Computed values

HISS predicts that As_Hf in monoclinic hafnium oxide (μ_tot(q = -3) = 0 μB, μ_tot(q = -4) = 1 μB) (remark: one charge is never the lowest (negative U); the same atoms are lower as another defect; a lower electronic state was found; it has rearranged away from the named sites; one vibration describes it poorly; from an extrapolated curve; such values missed their lab check) has an electron–phonon coupling strength (Huang–Rhys factor) in charge state -4, from the geometry of charge state -3 of 130.
HSE predicts that As_O in monoclinic gallium oxide (at the O site with 3 Ga neighbors (average distance 1.91 Å), spin moment 0 μB in the +1 charge state and 1 μB in the 0 charge state, with the +1 charge state in a metastable structure) (remark: a lower electronic state was found; one charge is never the lowest (negative U); one vibration describes it poorly; such values missed their lab check) has an electron–phonon coupling strength (Huang–Rhys factor) in charge state +1, from the geometry of charge state 0 of 35, an effective phonon energy at charge +1, +1/0 configuration coordinate of 45 meV and an effective phonon energy at charge 0, +1/0 configuration coordinate of 39 meV.
r²SCAN predicts that the (V_O–Hf_Si) defect complex in alpha-quartz silica (spin-polarized, total moment 0 μB at charge state +2 and 1 μB at charge state +1, not the lowest-energy structure but a metastable one at charge state +1) (remark: it has rearranged away from the named sites; one charge is never the lowest (negative U); an unsure charge correction; one vibration describes it poorly; such values missed their lab check) has an electron–phonon coupling strength (Huang–Rhys factor) in charge state +2, from the geometry of charge state +1 of 59, an effective phonon energy at charge +2, +2/+1 configuration coordinate of 19 meV and an effective phonon energy at charge +1, +2/+1 configuration coordinate of 19 meV.
r²SCAN predicts that S_O in alpha-alumina in No. 167 (μ_tot(q = +2) = 0 μB, μ_tot(q = +1) = 1 μB) (remark: one charge is never the lowest (negative U); a lower electronic state was found; one vibration describes it poorly; such values missed their lab check) has an electron–phonon coupling strength (Huang–Rhys factor) in charge state +2, from the geometry of charge state +1 of 21, an effective phonon energy at charge +2, +2/+1 configuration coordinate of 68 meV, an electron–phonon coupling strength (Huang–Rhys factor) in charge state +1, from the geometry of charge state +2 of 80, an effective phonon energy at charge +1, +2/+1 configuration coordinate of 39 meV and an emission bandwidth at 0 K for electron capture by a center of charge +2 of 0.97 eV.